According to optB88-vdW//rev-vdW-DF2, the reaction N2H4* → NH2NH* + H* on Mo(110) precovered with 12.5 NH per nm² (1.12 nm² cell) (remark: not checked against measurements) has a ΔE_r (each adsorbed species calculated separately) of -0.47 eV. According to rev-vdW-DF2, cyclo[C(CO)CHCHCHCH]* → cyclo[CCHCHCHCH]* + CO* on the Rh(211) surface (remark: not checked against measurements) has a ΔE_r (each adsorbed species calculated separately) of -0.65 eV. According to optB88-vdW//rev-vdW-DF2, the reaction SiF3CH3* → SiF2CH3* + F* on Si-terminated PtSi(011) (axes b < a < c) (remark: not checked against measurements) has a ΔE_r (each adsorbed species calculated separately) of -0.90 eV. At the r²SCAN+rVV10//rev-vdW-DF2 level, the reaction Ru(C2H5)Cp(CO)2* + O* → Ru(cyclo[CCHCHCHCH])(C2H5)(CO)2* + OH* on Ru(0001) (remark: this method puts whole depositions too far uphill; a ligand is bound by another atom than usual) shows a ΔE_r (each adsorbed species calculated separately) of -0.94 eV.